Computed values

Crystal	Space group	System	Theory	Remark	Computed E_gap [eV]	lab value
ScTaGeO	P6̄m2, No. 187	-	GGA-PBE	-	0.00	-
LuAgZnP₂	P3m1, No. 156	-	GW (G0W0@PBE)	doubtful	0.71	-
NaCl-type strontium monoselenide	-	-	DFT-LDA	-	2.07	optical gap 3.73 eV (NaCl type, 300 K, absorption edge)
aluminium nitride	F4̄3m, No. 216	-	GW (G0W0@PBE)	-	4.64	band gap 5.4 eV (zincblende, 298 K)
cubic perovskite barium metatitanate	-	-	GW (G0W0@PBEsol)	-	3.12	band gap 3.41 eV (thermal gap from high-temperature equilibrium conductivity (above 600 C), conductivity minimum vs PO2)
zinc metasilicate	R32, No. 155	uniaxially strained by +2.4% along [0001]	DFT-LDA	-	3.30	-
HfBrCl	P4/nmm, No. 129	-	GGA-PBE	-	0.00	-
BaCaZr2O6	P4/mmm	-	HSE06@PBE	-	5.08	-
GaAl₃P₂Sb₂	P4̄m2, No. 115	+3% biaxial (001) strain at constant perpendicular cell length	GW (G0W0@PBE)	-	1.21	-
Sc₂InN₃	P4/mmm, No. 123	uniaxially strained by +4.5% along [001]	GGA-PBE	-	0.25	-
CaCo₂ZrO₆	R32, No. 155	-	GGA-PBEsol	-	0.25	-
calcite lutetium orthoborate	R3̄c, No. 167	-	HSE06@PBE	-	7.06	-